Simulation summary

cubic WZn₆ intermetallic [Fm3̄m, cubic]; DFT (r2SCAN); mean atomic volume: 15.8 Å3/atom
orthorhombic Sc₂Mg₃Ni₂ intermetallic [Cmmm, orthorhombic]; DFT (r2SCAN); Sc 3d PDOS at E_F (states/eV/Sc atom): 0.65; Ni 3d PDOS at E_F (states/eV/Ni atom): 0.33
C20H20S4Sn [I-4]; r²SCAN+rVV10 shifted to the HSE06 gap; n(0): 1.84; ε_inf: 3.38; refractive index at a wavelength of 589 nm: 1.89; double refraction at long wavelengths: 0.132; birefringence at a wavelength of 589 nm: 0.146; constringence: 24
orthorhombic magnesium zinc sulfide MgZn₂S₃ [Imm2, orthorhombic]; r²SCAN shifted to the HSE06 gap; real part of the refractive index for E ∥ a at 589 nm: 2.26; index of refraction for b-polarized light (589 nm): 2.25; refractive index at 589 nm for light polarized along c: 2.25